Computed values

- a-InGaZnO₄ (low density, 5.24 g/cc), O atom (neighbours Ga at 1.89 Å (which has 4 O), Zn at 1.94 Å (4 O), In at 2.17 Å (5 O), Zn at 2.21 Å (4 O)), quenched sample no. 1, free of defects, convolved with a 1 eV broadening function, energies calibrated on the observed peak of ZnO: r2SCAN with a full core hole (remark: not checked against measurements; a learned potential made the glass) peak cross-section of the O K-edge absorption (the only peak) 1.43 Mb